Calculations on amorphous germanium-tellurium-selenium (8 at.% Ge, 32 at.% Te and 60 at.% Se) with r²SCAN+rVV10 (remark: a learned potential made the glass) yield a constant-volume specific heat (harmonic approximation, 500 K) of 0.261 J/g·K and a constant-volume specific heat (harmonic approximation, 600 K) of 0.263 J/g·K.
Calculations on amorphous Si₃₀Al₈.₉O₃₆.₇N₂₄.₄ with r2SCAN meta-GGA (remark: a learned potential made the glass) yield a calculated electronic band gap taking tail states into account of 3.610 eV.
With r2SCAN meta-GGA, we obtain for amorphous Si87Al13 oxynitride with 22% N (remark: a learned potential made the glass) a static relative permittivity εr of 5.341.
Calculations on Fe on In's site in amorphous In2O3 (mean over sites, Fermi level at the valence band's top, against bcc Fe and tetragonal In) with r2SCAN meta-GGA (remark: the same calculation in HSE06 failed its lab check; a learned potential made the glass) yield a defect formation energy (q = +1) of -0.08 eV and a defect formation energy (q = 0) of 0.68 eV.